Calculated properties

Q: What does ωB97M-V/SMD//B3LYP-D4 with no outer waters give for the aqueous [Zr(C3H2O4)2(OH)(H2O)2]⁻ ion (pentagonal bipyramidal, singlet, ligand bound by 4 carboxyl O; ligand, in any protonation state: malonate)?
A: The intrinsic atomic orbital charge on Zr is 1.71 e, the mean intrinsic atomic orbital charge per malonate ligand is -1.33 e, the mean intrinsic atomic orbital charge per water ligand is 0.18 e, the intrinsic atomic orbital charge on the hydroxide ligand is -0.42 e and the intrinsic atomic orbital charge on the most positive H is 0.436 e.